We ran r2SCAN on AlTa$_{2}$ in I4/mmm and found that its heat of formation is -0.15 eV per atom. When AlTa2 (P42/mnm) is measured, the formation enthalpy is -34.2 kJ/mol (298 K, Knudsen effusion mass spectrometry).
We ran r²SCAN+D3(BJ)-ATM on Ga$_{5}$As$_{4}$Sb in I-4m2 and found that its heat of formation is -0.38 eV per atom.
When Si$_{4}$GeSn$_{3}$ in Cmm2 is calculated with TPSS (remark: doubtful: it includes the strain energy of another functional's geometry), the heat of formation is 0.15 eV per atom.
When Hf$_{2}$N in P-3m1 is calculated with vdW-DF-cx (remark: doubtful: it includes the strain energy of another functional's geometry), the heat of formation is -1.37 eV per atom.
We ran r²SCAN+D3(BJ) on CdIn2S2Se2 in C2 and found that its heat of formation is -0.78 eV per atom.
When InPtRhHf in I-4m2 is calculated with r²SCAN+SOC, the heat of formation is -0.87 eV per atom.
When LiCo2GaSe4 in I-42m is calculated with SCAN+rVV10 (remark: doubtful: it includes the strain energy of another functional's geometry), the heat of formation is -0.64 eV per atom.
When Au2Al2Se3Te in C2 is calculated with OFR2, the heat of formation is -0.45 eV per atom.